compound & space group & case & functional & remark & result \\
\hline
Ag8Al & I4/mmm & - & r²SCAN & - & E_form -0.02 eV/atom \\
YSc2Al & P4mm & (110) face, 9.4 Å film & r²SCAN & - & surface energy per unit area 1.12 J m-2 \\
ZnGa2S2Te2 & P1 & - & r²SCAN & - & cell parameter a 5.577 Å; unit-cell edge length b 5.772 Å; length of lattice vector c 6.772 Å \\
Cs5Hg19 & I4/m & In substituting for Hg (4-fold site), 1 in 19 & r²SCAN & - & substitution energy 0.41 eV \\
Ba2HfSe4 & P21/m & neutral Li interstitial, 28-atom cell, from the pure elements & HSE06 & doubtful: it includes the strain energy of another functional's geometry & defect formation energy -0.08 eV \\
TiNb4C4 & I4/m & C-site B (B(C)), 1 in 16 & GGA-PBEsol & - & DOS within ~0.4 eV of EF 0.420 states/eV per atom \\
LiAgAlGaS4 & I-4 & - & optB88-vdW & - & E_form -1.07 eV/atom \\
Li2Pb2S3 & C2/m & - & r²SCAN & - & Debye temperature from elastic wave velocities 218.8 K \\
PtCu & Pmc21 & - & optPBE-vdW & - & DOS within ~0.4 eV of EF 0.695 states/eV per atom \\
LiNbO3-type lithium tantalate & - & Li-site Al (Al(Li)), 1 in 8 & r2SCAN+D3(BJ) & doubtful: the moment doesn't fit the electron count, so bands are partly filled on this k-mesh & total spin magnetic moment of the cell 0.740 μ_B; maximum spin magnetic moment on a single atom 0.084 μ_B \\
Sc2SiSe & R-3m & (11-20) surface, 3.8 Å film & GGA-PBEsol & - & electron affinity 4.04 eV \\
TiCu2Al & Fm-3m & Cu-site Zr (Zr(Cu)), 1 in 16 & GGA-PBEsol & - & DOS within ~0.4 eV of EF 0.549 states/eV per atom \\
cobalt(II) telluride & P4/nmm & Te-site Br (Br(Te)), 1 in 16 & LDA & - & DOS within ~0.4 eV of EF 1.029 states/eV per atom \\
Pb3S2Se & Immm & (001) surface, 12.7 Å film & r2SCAN+SOC & doubtful: it includes the strain energy of another functional's geometry & surface energy per unit area 0.29 J m-2 \\
CaLaInGa & F-43m & (110) surface, 10.7 Å film & rVV10 & doubtful & DOS within ~0.2 eV of EF 0.758 states/eV per atom \\
Ca3Ag3PSb2 & P-62m & - & BEEF-vdW & - & computed energy gap 0.00 eV \\